Calculated properties

Al(100) + 3.1 S/nm² (adsorbed on the bare surface), reaction S(g) → S(surface), 1.27 nm² surface cell; rev-vdW-DF2//r²SCAN+rVV10 (remark: r2SCAN+rVV10 missed its lab check; a rebuilt layer, which a real surface needn't reach); integral reaction energy at this coverage, averaged from zero coverage -5.09 eV
amorphous InGaZnO4 of low density (5.24 g/cm³), O atom (bonded to 1 In, 2 Ga and 1 Zn; 3.69 Å from the defect) at an O vacancy with one H 2.4 Å away (charge -1; as H on metal; the missing O was bonded to 1 Ga and 2 Zn; the metals nearest to the vacant site are Zn at 1.5 Å, Ga at 1.6 Å, Zn at 1.6 Å, Zn at 3.5 Å and Ga at 3.6 Å); LAK on r²SCAN geometries (remark: such values missed their lab check; a learned potential made the glass; metals trap two of the electrons, and in HSE06 such forms are almost never as stable as charge +1); ¹⁷O quadrupolar coupling constant C_Q 3.61 MHz
SiO2 on the polar faces of GaN, O atom (bonded to 1 Si at 1.58 Å and 1 Ga at 1.81 Å with an angle of 133°; 2.9 Å from the defect's centre; 3.2 Å into the amorphous SiO2 from the interface at the N face (000-1) of GaN) at interstitial H (charge -1; 4.0 Å into the amorphous SiO2 from the interface at the N face (000-1) of GaN) in a stack; HSE06 ΔSCF (remark: atoms' shifts narrowly missed their lab check; one small model of the interface; atoms move off their sites; not converged with the cell's size); O 1s core-level shift relative to the same atom in the defect-free structure -0.59 eV
alpha-cristobalite SiO2 (101) surface carrying 4.9 × 10¹⁴ single silanols/cm², band of the rock of CH3 bonded to N (the 3rd highest in wavenumber of 3 such; 3 modes per cell) at the reacting site after the step O-Mo(NMe2)3* → O-MoH(NMe2)2* + MeN=CH2 (earlier: Mo(NMe2)4 binds at O-H and loses NMe2 as HNMe2), cell area 1.6 nm²; GGA-PBEsol (remark: not checked against measurements; the product may have lower forms); IR intensity per cell with the field normal to the surface 19 km/mol
α-AlF3(01-12) with one added AlF3 unit, reaction Al(tfac)3* → Al(tfac)3(g) (tfac = trifluoroacetylacetonate) at the added Al atom (originally bonded to 5 F), 1.92 nm² cell; r²SCAN+rVV10 (remark: not checked against measurements; a state may be metastable); ΔE_des of the etch product 3.97 eV
V_O–H pair near the amorphous Al2O3/β-Ga2O3(-201) heterointerface, 3.3 Å on the β-Ga2O3 side of interface 1; HSE (remark: one site in one model; the passivant doesn't stay bonded at the defect); net spin polarization N↑ − N↓ in charge state +3 0.00 μB; distance from the H atom to its nearest bonded neighbor, O, in the +3 charge state 0.997 Å; IAO-based partial atomic charge on H at total charge +3 0.38 e
rutile GeO2 in P4_2/mnm, tetragonal, complex formed by a Ga atom occupying a Ge lattice site and a missing O atom, lowest-energy configuration for each charge state; HSE (remark: not checked against measurements); ΔE_f (q = -1, E_F = E_VBM) at a hydrostatic volume change ΔV/V_0 = -1.5% 89 meV; ΔE_f (q = -1, E_F = E_VBM) at a hydrostatic volume change ΔV/V_0 = +1.5% -102 meV; ΔE_form (-2% biaxial strain, (001) plane, q = -1, E_F at VBM) 267 meV; ΔE_form (+2% biaxial strain, (001) plane, q = -1, E_F at VBM) -315 meV; change in defect formation energy at -1% strain under uniaxial stress along [100], charge state -1, Fermi level at the VBM 45 meV; change in defect formation energy at +1% strain under uniaxial stress along [100], charge state -1, Fermi level at the VBM -37 meV
Pt in Fm-3m, B step (close-packed, with a triangular microfacet) on the (111) surface, unreconstructed, one layer high, from the vicinal (331) surface with terraces 5.6 Å wide; GGA-PBEsol (remark: such dipoles came out smaller than the few measured ones); step dipole moment per repeat unit (positive when it reduces the work function) 0.171 D
W in Im-3m, ordered alloy with Ta on 1 of 16 W sites, neutral W15Ta cell of symmetry Pm-3m; GGA-PBEsol; mean lattice parameter ⟨a⟩ (host-cell basis) 3.160 Å
the reaction N2O* → N2* + O* on Ru(0001) precovered with 1.3 PhEt per nm², 1.59 nm² cell, PhEt: ethylbenzene; harmonic transition-state theory on r²SCAN+rVV10//rev-vdW-DF2 (remark: the same calculation in rev-vdW-DF2 missed its lab check on clean surfaces' barriers); log10(k_1/s⁻¹), forward step, T = 200 °C 11.5; log10(k_1/s⁻¹), forward step, T = 300 °C 11.8; log10(k_1/s⁻¹), forward step, T = 400 °C 12.1; log10 k_b (s⁻¹ per site, unit coverages) at 300 °C -13.2; log10 of the unblocked reaction probability per gas-surface encounter at 300 °C (no blocking by the layer) 0.0
clean AlN(10-10) surface, Ti atom (in Cl3Ti; bonded to 3 Cl, and to 2 N of the surface) of the adsorbed product of the step TiCl4 → TiCl3* + Cl*, areal coverage of 1.08 per square nanometer; r²SCAN ΔSCF on r²SCAN+rVV10 geometries (remark: its lab check passed, but had no case like this; its calibration, in a metal, may not carry over; the product may have lower forms; less sure, as electrons probably drifted into a level that the hole pulls down; less sure for a transition metal in a compound); Ti 2p3/2 binding energy (referenced to the vacuum level of the adsorbate-free surface, calibrated to one measured line) 461.69 eV
Ge(100)-(2×1) passivated with one I per dimer atom (two per dimer), etch step (*Ge)2(*GeI)GeI + HF(g) → (*Ge)2(*GeI)GeF + HI(g) (HF replacing I), 1.28 nm² surface cell; rev-vdW-DF2//r²SCAN+rVV10 (remark: r2SCAN+rVV10 missed its lab check on barriers); E_a from the adsorbed state 1.07 eV; TS energy relative to separated reactants 0.90 eV; reverse activation energy from the adsorbed products 0.72 eV
gas-phase oxidative addition Ru(PhEt) + SiHCl3 → RuH(SiCl3)(PhEt), PhEt: ethylbenzene; ωB97X-V; q_Hirshfeld(Ru) in the first reactant 0.20 e
solid B3N3Cl6 (SMILES ClB1N(Cl)B(Cl)N(Cl)B(Cl)N1Cl), molecular crystal, space group R3, 1 formula unit per primitive cell; r²SCAN+rVV10//rev-vdW-DF2 (remark: the same calculation in rev-vdW-DF2 missed its lab check on differences between like compounds); static sublimation energy without vibrational contributions 110.4 kJ/mol; enthalpy of sublimation at 298 K 105.7 kJ/mol
SiH3Cl(ads) → SiH2Cl(ads) + H(ads) on TaSi2(10-12) (Si termination, I precoverage 6.5 nm⁻²), surface cell area 1.53 nm²; optB88-vdW//rev-vdW-DF2 (remark: the same calculation in rev-vdW-DF2 missed its lab check on clean surfaces' barriers; the barrier may be far too high, as the path may not begin at the reactant's lowest pose; the surface itself rearranges; the layer rearranges into a higher form than its reference, and a lower one may exist; the search may have missed a lower arrangement of the layer; getting through the layer probably has a higher barrier; it binds differently on the clean surface); transition-state energy relative to that on the clean surface, both referenced to the gas phase 1.68 eV
amorphous hydrogenated silicon carbonitride (a-SiCN:H) containing 21 at.% hydrogen (Si46N32C26H28 model), reaction Si-N + H2 → Si-H + H-N of one molecule with one Si-N bond, cleavage of one typical 1.74 Å bond between the attacked Si (bonded to 2 N, 2 C) and N (bonded to 3 Si, at 90° and 129° to the cleaved bond); r²SCAN+rVV10 (remark: the glass is a bond-switching model; this glass's gap and easiest reactions may be those of defects); ZPVE contribution to the reactant-complex energy (w.r.t. the infinitely separated molecule and glass) 0.20 eV
gas-phase addition Mo((CH3)3CN)2Cl2 + SiH4 → Mo((CH3)3CNH)((CH3)3CN)(SiH3)Cl2; ωB97M-V//ωB97X-D3(BJ); Eckart tunnelling correction κ for the highest-energy TS at 100 °C 3.1; Eckart tunnelling correction κ for the highest-energy TS at 200 °C 1.9; Eckart tunnelling correction κ for the highest-energy TS at 300 °C 1.5; Eckart tunnelling correction κ for the highest-energy TS at 400 °C 1.4
indium gallium oxide (amorphous, 3 In per 1 Ga), O atom (neighbours Ga at 1.89 Å (which has 4 O), Ga at 1.93 Å (4 O), In at 2.30 Å (6 O), In at 2.32 Å (5 O)), quenched sample no. 6, free of defects, convolved with a 1 eV broadening function, energies calibrated on the observed peak of ZnO; LAK with a full core hole on r²SCAN geometries (remark: not checked against measurements; a learned potential made the glass); maximum cross-section σ_max of the 1st of 2 O K-edge absorption peaks 1.30 Mb; cross section at the 2nd of 2 maxima in the O K-edge NEXAFS 0.28 Mb
indium aluminum nitride (InAl7N8) in Cm, monoclinic, Pd in an interstitial position, chemically ordered alloy; r²SCAN with HSE06 band edges (remark: a lower state may be missing); ZPL (e⁻ capture at q = +1) 2.86 eV; relaxation energy for electron capture in charge state +1 0.84 eV; average phonon energy for electron capture in charge state +1 60 meV; classical barrier for nonradiative electron capture in the +1 charge state 1.22 eV; photoluminescence linewidth at 300 K for recombination of a conduction-band electron with the defect in charge state +1 0.58 eV
bixbyite In2O3 in Ia-3, C on O's site next to W on In's site, charge +3, on the In site with 6 O at 2.13 to 2.23 Å, atom: O with 1 C at 1.53 Å, 1 W at 2.01 Å and 1 In at 2.47 Å, 1.5 Å from the defect; r²SCAN ΔSCF (remark: such values missed their lab check); O 1s core-level shift relative to the perfect crystal 3.02 eV; initial-state term of ΔE_B(O 1s) (defective minus perfect crystal) 3.14 eV; final-state term of the O 1s CLS (referenced to the defect-free bulk) -0.12 eV
ferroelectric orthorhombic HfO2, In atom occupying a Hf lattice site, charge 0, spin 1/2, about C1 symmetry, nucleus: O with 1 In at 2.07 Å and 2 Hf at 2.08 to 2.14 Å, 2.91 Å from the atom with the most spin; HSE (remark: a lower, rearranged state exists; the electron may be partly the host's own); p-orbital spin population in the atom's PAW sphere 0.025 electrons
the reaction Rh(C2H4)2(acac)* → Rh(CH3C(O)CHC(CH2)O)(C2H4)2* + H* on Rh(111) precovered with 5.1 C2H5 per nm², 1.57 nm² cell, acac: acetylacetonate; harmonic transition-state theory on RPBE//rev-vdW-DF2 (remark: the barrier may be too high, as the path starts above the reactants' lowest state; may be too fast, as any rise to the separated fragments isn't counted; the reactant is unbound in this method, so this means little); log10(k_1/s⁻¹), forward step, T = 200 °C -12.6; log10(k_1/s⁻¹), forward step, T = 300 °C -8.4; log10(k_1/s⁻¹), forward step, T = 400 °C -5.3
amorphous In-Ga-Zn oxide (In:Ga:Zn = 4:1:1), O atom (bonded to 4 In; to 3 In without the defect; 3.73 Å from the defect) at interstitial H (charge -1; as a hydroxyl; nearest metals In at 2.6 Å, In at 2.6 Å, In at 2.7 Å, Ga at 3.1 Å and In at 3.1 Å); LAK on r²SCAN geometries (remark: such values missed their lab check; a learned potential made the glass; metals trap two of the electrons, and in HSE06 such forms are almost never as stable as charge +1; includes a lasting rearrangement of the glass); ¹⁷O quadrupolar coupling constant C_Q 2.34 MHz
indium zinc oxide (amorphous, 5 In per 1 Zn), O atom (bonded to 3 In and 1 Zn; 3.17 Å from the defect) at interstitial H (charge -1; as H on metal; nearest metals In at 1.9 Å, In at 1.9 Å, In at 3.2 Å, In at 3.2 Å and In at 3.5 Å); LAK on r²SCAN geometries (remark: such values missed their lab check; a learned potential made the glass; usually not the lowest form at this charge; includes a lasting rearrangement of the glass); ¹⁷O quadrupolar coupling constant C_Q -1.57 MHz